Computed values

FeRh₂S₄ (I4₁/amd, tetragonal) | WC | density of states within about 0.4 eV of the Fermi level 0.563 states/eV per atom
ZrV₃Mo₂N₆ (P3m1, trigonal), neutral missing Zr atom, 48-atom cell | TM | density of states within about 0.4 eV of the Fermi level 0.551 states/eV per atom
VCuGa₂ (P4/mmm, tetragonal) | LDA | density of states within about 0.4 eV of the Fermi level 0.457 states/eV per atom
ThZn₄ (I4/mmm, tetragonal), substitutional Mg on the Zn site (4-fold site), 1 in 20 | PBEsol | density of states within about 0.4 eV of the Fermi level 0.580 states/eV per atom